Simulation summary

At the PBEsol level, MgAg2SnTe4 (space group I-4) (-1.2% uniaxial strain along [100]) shows a V/N of 32.6 Å³/atom.
According to SevenNet-l3i5 (machine-learned potential), BaSrAg4Ge2Si2 (space group Amm2) has a V/N of 22.3 Å³/atom.